Computed values

According to LAK on r2SCAN geometries, a Zn atom (bonded to 4 O; 3.13 Å from the defect) at an O vacancy (charge 0; the missing O was bonded to 3 In; nearest metals In at 1.7 Å, In at 1.9 Å, In at 2.0 Å, Zn at 3.1 Å and Zn at 3.4 Å) in reduced-density amorphous InGaZnO4 (ρ = 4.75 g cm⁻³) (remark: such values missed their lab check; a learned potential made the glass) has a ⁶⁷Zn quadrupole coupling C_Q (eQV_zz/h) of 28.9 MHz.